First-principles data

## monoclinic MgRuO$_{4}$ (P2$_{1}$/c, No. 14)
r²SCAN results
r.m.s. amplitude of vibration of magnesium parallel to the a axis at 298 K: 0.076 Å
b-axis RMS displacement of Mg at 298 K: 0.081 Å
rms displacement of Mg along c at 298 K: 0.076 Å
r.m.s. amplitude of vibration of ruthenium parallel to the a axis at 298 K: 0.067 Å
b-axis RMS displacement of Ru at 298 K: 0.067 Å
rms displacement of Ru along c at 298 K: 0.069 Å

## rhombohedral calcium zirconium borate (R$\bar{3}$, No. 148)
r²SCAN results
rms displacement of O along c at 298 K: 0.100 Å
u$_{rms}$ of O perpendicular to c at 298 K: 0.082 Å

## tetragonal spinel LiZnNbO4 (P4322)
r²SCAN results
rms displacement of Li along c at 298 K: 0.128 Å
u$_{rms}$ of Li perpendicular to c at 298 K: 0.124 Å
rms displacement of Zn along c at 298 K: 0.083 Å
u$_{rms}$ of Zn perpendicular to c at 298 K: 0.081 Å
rms displacement of Nb along c at 298 K: 0.070 Å
u$_{rms}$ of Nb perpendicular to c at 298 K: 0.070 Å

## orthorhombic Cu$_{2}$GaF$_{6}$ (Pnnm, No. 58)
r²SCAN results
r.m.s. amplitude of vibration of fluorine parallel to the a axis at 298 K: 0.143 Å
b-axis RMS displacement of F at 298 K: 0.120 Å
rms displacement of F along c at 298 K: 0.132 Å

## hexagonal SrZnOSe (P6$_{3}$mc, No. 186)
r²SCAN results
rms displacement of Se along c at 298 K: 0.100 Å
u$_{rms}$ of Se perpendicular to c at 298 K: 0.091 Å

## tetragonal Ti$_{3}$Pt$_{4}$Bi$_{2}$Sb$_{2}$ (I$\bar{4}$2m, No. 121)
r²SCAN results
rms displacement of Ti along c at 298 K: 0.073 Å
u$_{rms}$ of Ti perpendicular to c at 298 K: 0.072 Å
rms displacement of Pt along c at 298 K: 0.073 Å
u$_{rms}$ of Pt perpendicular to c at 298 K: 0.073 Å
rms displacement of Bi along c at 298 K: 0.069 Å
u$_{rms}$ of Bi perpendicular to c at 298 K: 0.081 Å

## orthorhombic SrCu$_{2}$O$_{3}$ (Cmmm, No. 65)
r²SCAN results
r.m.s. amplitude of vibration of strontium parallel to the a axis at 298 K: 0.075 Å
b-axis RMS displacement of Sr at 298 K: 0.086 Å
rms displacement of Sr along c at 298 K: 0.081 Å
r.m.s. amplitude of vibration of copper parallel to the a axis at 298 K: 0.063 Å
b-axis RMS displacement of Cu at 298 K: 0.062 Å
rms displacement of Cu along c at 298 K: 0.105 Å

## tetragonal Ag$_{2}$InAlSe$_{4}$ (I$\bar{4}$, No. 82)
r²SCAN+rVV10 results
rms displacement of Se along c at 298 K: 0.148 Å
u$_{rms}$ of Se perpendicular to c at 298 K: 0.132 Å

## monoclinic InTeBr (P2$_{1}$/c, No. 14)
r²SCAN+rVV10 results
r.m.s. amplitude of vibration of indium parallel to the a axis at 298 K: 0.185 Å
b-axis RMS displacement of In at 298 K: 0.132 Å
rms displacement of In along c at 298 K: 0.140 Å
r.m.s. amplitude of vibration of tellurium parallel to the a axis at 298 K: 0.154 Å
b-axis RMS displacement of Te at 298 K: 0.144 Å
rms displacement of Te along c at 298 K: 0.139 Å

## orthorhombic Al$_{3}$Te$_{3}$I (Pnma, No. 62)
r²SCAN+rVV10 results
r.m.s. amplitude of vibration of iodine parallel to the a axis at 298 K: 0.137 Å
b-axis RMS displacement of I at 298 K: 0.162 Å
rms displacement of I along c at 298 K: 0.172 Å

## Ca2V2O7(O2) (C2/c)
r²SCAN results
r.m.s. amplitude of vibration of oxygen parallel to the a axis at 298 K: 0.172 Å
b-axis RMS displacement of O at 298 K: 0.153 Å
rms displacement of O along c at 298 K: 0.215 Å

## monoclinic sodium hexafluoronickelate(III) (P2$_{1}$/c, No. 14)
r²SCAN+U results
r.m.s. amplitude of vibration of sodium parallel to the a axis at 298 K: 0.125 Å
b-axis RMS displacement of Na at 298 K: 0.114 Å
rms displacement of Na along c at 298 K: 0.139 Å
r.m.s. amplitude of vibration of nickel parallel to the a axis at 298 K: 0.087 Å
b-axis RMS displacement of Ni at 298 K: 0.083 Å
rms displacement of Ni along c at 298 K: 0.089 Å

## rhombohedral MnTi(SO$_{4}$)$_{3}$ (R3c, No. 161)
r²SCAN+U results
rms displacement of O along c at 298 K: 0.116 Å
u$_{rms}$ of O perpendicular to c at 298 K: 0.121 Å

## MnThSe3 (Cmcm)
r²SCAN results
r.m.s. amplitude of vibration of selenium parallel to the a axis at 298 K: 0.091 Å
b-axis RMS displacement of Se at 298 K: 0.094 Å
rms displacement of Se along c at 298 K: 0.087 Å

## La3MnAlSe7 (P63)
r²SCAN+rVV10 results
rms displacement of Se along c at 298 K: 0.100 Å
u$_{rms}$ of Se perpendicular to c at 298 K: 0.096 Å

## BeBr2 (Ibam)
r²SCAN+rVV10 results
r.m.s. amplitude of vibration of beryllium parallel to the a axis at 298 K: 0.177 Å
b-axis RMS displacement of Be at 298 K: 0.171 Å
rms displacement of Be along c at 298 K: 0.128 Å
r.m.s. amplitude of vibration of bromine parallel to the a axis at 298 K: 0.183 Å
b-axis RMS displacement of Br at 298 K: 0.178 Å
rms displacement of Br along c at 298 K: 0.143 Å